Calculated properties

When Ge on Be's site in Ag2BeGeSe4 (I-4) (in the growth that favours it most) is calculated with r2SCAN with HSE06 band edges (remark: further charges may be stable), the formation energy with Fermi level at valence band top (charge +2) is -0.64 eV, the formation energy with Fermi level at valence band top (charge +1) is 0.22 eV and the formation energy with Fermi level at valence band top (charge 0) is 0.86 eV. We ran r2SCAN with HSE06 band edges on a tantalum-on-lanthanum antisite in lanthanum tantalum oxide (LaTa3O9) (Pnma) (in the growth that favours it most) (remark: further charges may be stable) and found that its formation energy with Fermi level at valence band top (charge -4) is 19.37 eV.